DFT results

r²SCAN+rVV10 gives a loss peak (mostly the O-H stretch of OH bonded to Hf and Si) in the infrared difference spectrum (after less before, reacting groups only, field normal to the surface, 20 cm-1 line width) of the step Hf-O-H* + InMe3 → Hf-O-InMe2* + CH4 (earlier: HfCl4 binds at O-H and loses Cl as HCl, then H2O replaces the grafted group's Cl with OH, releasing HCl (three times)) on SiO2(101) (α-cristobalite, 4.9 single silanols/nm²) (in-plane cell area of 1.6 nm²) (remark: such values missed their lab check in r2SCAN+rVV10; the product may have lower forms) a harmonic normal-mode frequency of 3693 cm^-1.

r²SCAN+rVV10 gives the band of the symmetric N-C stretch of CH3 bonded to N (3 modes per cell) at the reacting site after the step N-H* + Hf(NMe2)4 → N-Hf(NMe2)3* + HNMe2 on β-Si3N4(10-10) with 4.5 NH2 and 4.5 NH per nm² (1.3 nm² cell) (remark: not checked against measurements; the product may have lower forms) an IR intensity per cell with the field normal to the surface of 50 km/mol.

r²SCAN+rVV10 on rev-vdW-DF2 geometries predicts that an ordered monolayer of the thiol C11H25NS (R-SH → RS* + ½ H2, R = 11-aminoundecyl) on bare Pt(111) (remark: not checked against measurements; a small difference, which magnifies errors) has an incremental reaction energy per added molecule (3.75 → 4.28 nm⁻², negative if exothermic) of -2.1 eV and an incremental reaction energy per added molecule (4.28 → 5.00 nm⁻², negative if exothermic) of -1.8 eV.

DD-PBE0 on HSE06 geometries predicts that a Co atom occupying an Al lattice site in sapphire (aluminium oxide) (charge -2, spin 1, about C3 symmetry, nucleus: O with 4 Al at 1.81 to 2.08 Å, 4.23 Å from the atom with the most spin, mean of 3 alike) (remark: the sign means little, as η is near 1) has a quadrupolar coupling constant χ of oxygen-17 of 2.20 MHz.

DD-PBE0 on HSE06 geometries gives a Tc atom occupying a Zr lattice site in monoclinic zirconium oxide (charge -1, spin 1, about C1 symmetry, nucleus: Zr with 7 O at 2.06 to 2.28 Å, 3.34 Å from the atom with the most spin) (remark: hardly checked against measurements for such a metal; the isotropic part is numerically unsure by about 3 MHz; the isotropic part lacks core polarization) an isotropic hyperfine parameter a for zirconium-91 of -4.35 MHz.

r²SCAN+rVV10 predicts that rock salt AlN with P on 4.17% of the anion sites (Al48P2N46 cell at its equilibrium lattice parameters) has an average Bader charge per Al atom of 2.54 e, an average Bader charge per N atom of -2.54 e and an average Bader charge per P atom of -2.50 e.

r²SCAN+rVV10//rev-vdW-DF2 predicts that HI* → H* + I* on CH3-precovered Ru(0001) (6.9 CH3/nm²) (in-plane cell area 1.02 nm²) (remark: not checked against measurements) has an energy change of the surface reaction, each species adsorbed on its own of -2.31 eV.

HISS predicts that a Ge dangling bond bonded to two Si atoms and one Ge atom near the interface between SiO2 and fully relaxed Si0.75Ge0.25(001) (0.9 Å into the Si0.75Ge0.25 from interface 1, total charge 0, reaction: Ge• + HCl → Ge-Cl + H) (remark: one path at one site in one model; the released atom ends up bonded, not free; an end point may not be fully relaxed; more than one step, with one saddle converged; the path dips below its end; the products have a lower arrangement; not checked against measurements) has an E_a,rev of 0.70 eV.

PBEsol on r²SCAN+rVV10 geometries predicts that an unsupported (001) nanosheet comprising 6 cationic layers of m-Hf0.5Zr0.5O2 (P21/c) (2×1 lateral cell, Hf and Zr alternating plane by plane, bare surfaces, 2 Sc on Hf sites and 1 O vacancy per 53 Å² cell, dopants in the middle layers) (remark: not checked against measurements; its sign can depend on which middle layer the dopants took) has a change with doping in E_vac(high) − E_vac(low), with high and low denoting the faces as ranked before doping of -0.28 eV.

PBE0-D3(BJ)//ωB97X-D3(BJ) gives the gas-phase formation of GaI3 and C2H6 from Ga(C2H5)I2 and HI by protonolysis a H(products) − H(reactants) at 298 K of -123.5 kJ mol⁻¹.

r²SCAN with HSE06 band edges predicts that a Pd atom occupying a Zr lattice site in HfZrO4 (HZO) (P21, #4) (ordered alloy, under the most favorable growth conditions for the defect, Δμ_Pd = -0.08 eV and Δμ_Zr = -9.04 eV relative to the elemental phases) (remark: not checked against measurements) has a formation energy at the VBM for charge state +3 of -0.15 eV, a formation energy at the VBM for charge state +2 of 0.33 eV, a formation energy at the VBM for charge state +1 of 1.19 eV, a formation energy at the VBM for charge state 0 of 2.05 eV, a formation energy at the VBM for charge state -1 of 4.16 eV and a formation energy at the VBM for charge state -2 of 6.99 eV.

rev-vdW-DF2 predicts that the reaction H2O2* → 2 OH* on Ir(111) precovered with 1.9 (Cp) per nm² (1.61 nm² cell) (remark: this method missed its lab check on clean surfaces' barriers; the layer has a lower arrangement that the search missed) has a reaction barrier measured from the adsorbed reactant of 0.03 eV and a reverse reaction barrier with respect to separately adsorbed products of 2.58 eV.